Ta$_{3}$WMo$_{2}$ intermetallic in Amm2, (0 1 0) facet, 8.0 Å film; r2SCAN meta-GGA; surface energy: 3.47 J/m²
stishovite (SiO2) in P42/mnm, (001) surface, 5.4 Å film; DFT-LDA; surface energy: 2.07 J/m² [experimental value: SiO2 (amorphous): mean surface energy = 0.26 J/m² (siloxane (Si-O-Si) surface)]
fergusonite yttrium niobate in C2/c, (0 1 0) facet, 10.9 Å film; DFT (PBE) (remark: doubtful: it includes the strain energy of another functional's geometry); surface energy: 1.17 J/m²
gallium aluminum phosphide GaAlP$_{2}$ in P3m1, (11-20) facet, 11.5 Å film; DFT-LDA; surface energy: 0.95 J/m²
CdZnSSe in R3m, (11-20) facet, 8.0 Å film; Stillinger-Weber (force field); surface energy: 0.86 J/m²
cesium tetrabromoaluminate in Pnma, (0 0 1) facet, 5.1 Å film; WC; surface energy: 0.06 J/m²
ruthenium cobalt silicide RuCoSi$_{4}$ in C2/m, (1 1 0) facet, 3.6 Å film; r2SCAN meta-GGA (remark: doubtful: it includes the strain energy of another functional's geometry); surface energy: 1.89 J/m²
Zn$_{2}$SeTe in R3m, (11-20) facet, 6.2 Å film; PET-OMat-S+D3(BJ) (machine-learned potential); surface energy: 0.48 J/m²
AlBN2 in P3m1, (11-20) surface, 7.1 Å film; DFT (PBE); surface energy: 1.03 J/m²
CoNi2Cu2 in I4/mmm, (110) surface, 6.9 Å film; EAM (force field); surface energy: 1.76 J/m²
titanium niobium aluminum carbide TiNb$_{4}$AlC$_{2}$ in P-6m2, (11-20) facet, 4.6 Å film; DFT (PBEsol); surface energy: 2.75 J/m²
LaNiGa$_{2}$ intermetallic in Cmmm, (1 0 0) facet, 4.3 Å film; PET-OMat-S (machine-learned potential); surface energy: 1.02 J/m²
hcp palladium, (10-10) facet, 7.1 Å film; MACE-MPA-0 (machine-learned potential); surface energy: 1.34 J/m² [experimental value: Pd (fcc, Fm-3m): mean surface energy = 2.1 J/m²]
TiMoPt$_{2}$Ni$_{2}$ intermetallic in Cm, (0 1 0) facet, 8.2 Å film; MACE-MPA-0 (machine-learned potential); surface energy: 2.20 J/m²
IrSbS in Pmn2$_{1}$, (1 0 0) facet, 7.7 Å film; LAK (remark: doubtful: it includes the strain energy of another functional's geometry); surface energy: 1.30 J/m²
GaAlNAs in P3m1, (11-20) facet, 7.0 Å film; DFT (PBEsol); surface energy: 0.11 J/m²
iron nickel phosphide FeNiP$_{4}$ in P2/m, (1 1 0) facet, 5.0 Å film; PET-OMat-S (machine-learned potential); surface energy: 0.71 J/m²
Cd$_{2}$Zn$_{2}$S$_{3}$Te in P3m1, (11-20) facet, 6.1 Å film; PBEsol+D3 (remark: doubtful: it includes the strain energy of another functional's geometry); surface energy: 0.52 J/m²
rubidium lanthanum oxide RbLaO$_{2}$ in R-3m, (11-20) facet, 3.8 Å film; PBE+D3 (remark: doubtful: it includes the strain energy of another functional's geometry); surface energy: 0.75 J/m²
pyrite-type nickel diarsenide in Pa-3, (0 0 1) facet, 11.6 Å film; r2SCAN meta-GGA (remark: doubtful: it includes the strain energy of another functional's geometry); surface energy: 0.76 J/m²
magnesium mercury selenide MgHgSe$_{2}$ in R3m, (11-20) facet, 6.4 Å film; r2SCAN meta-GGA; surface energy: 0.38 J/m²
tantalum vanadium carbide TaVC$_{2}$ in P4/mmm, (1 1 0) facet, 4.3 Å film; PET-OMAD-S (machine-learned potential); surface energy: 1.62 J/m²
VRh$_{2}$Sn intermetallic in I4/mmm, (1 0 0) facet, 8.0 Å film; PET-OMat-S (machine-learned potential); surface energy: 1.73 J/m²
alpha-cristobalite-like carbon dioxide in P4$_{1}$2$_{1}$2, (0 0 1) facet, 4.2 Å film; r2SCAN meta-GGA; surface energy: -0.62 J/m²
TaSiC2 in P3m1, (11-20) surface, 4.8 Å film; DFT (PBE); surface energy: 1.88 J/m²
sodium thallide in Pm-3m, (1 1 0) facet, 10.9 Å film; PBE+D3(BJ) (remark: doubtful: it includes the strain energy of another functional's geometry); surface energy: 0.47 J/m²
alumotantite (aluminum tantalate), (0 1 0) facet, 11.3 Å film; SevenNet-0+D3(BJ) (machine-learned potential); surface energy: 1.46 J/m²
Cu$_{2}$Al$_{3}$ intermetallic in P-3m1, (10-10) facet, 7.2 Å film; DFT-LDA; surface energy: 1.73 J/m²
B2 TiFe, (1 1 0) facet, 4.1 Å film; r2SCAN meta-GGA; surface energy: 2.80 J/m²
Li2AuGa in F-43m, (110) surface, 4.4 Å film; r2SCAN meta-GGA; surface energy: 0.75 J/m²
chromium tungsten boride CrWB$_{2}$ in Amm2, (0 1 0) facet, 9.1 Å film; DFT-LDA (remark: doubtful); surface energy: 4.39 J/m²
gallium aluminum phosphide GaAl$_{2}$P$_{3}$ in P3m1, (11-20) facet, 3.9 Å film; DFT (PBEsol); surface energy: 0.77 J/m²